{"formula": "slab model of the monoclinic HfO₂ (1̄11) surface (P21/c, free-standing, 6 cation layers)", "case": "2×1 cell, bare, doped with 2 Al for Hf and 1 O vacancy per 87 Å² cell, dopants in the outermost cation layer", "xc": "PBEsol on r2SCAN+rVV10 geometries", "remark": "not checked against measurements", "dopant solution energy with corundum Al2O3 and monoclinic HfO₂ as reservoirs [eV per Al]": 0.657, "change in vacuum-level offset upon doping (face nearer the dopants minus far face) [eV]": -0.43}
{"formula": "a free-standing (101) film of 6 cation layers cut from tetragonal (P42/nmc) ZrO2", "case": "indexed on a 3.6 × 3.6 × 5.2 Å cell, bare, doped with 1 Al for Zr and 1 interstitial H per 45 Å² cell, dopants in the second cation layer", "xc": "r2SCAN on r2SCAN+rVV10 geometries", "remark": "not checked against measurements", "energy to incorporate Al from α-Al₂O₃ and H₂O while expelling monoclinic ZrO₂ [eV per Al]": 0.713, "change in vacuum-level offset upon doping (face nearer the dopants minus far face) [eV]": -0.25}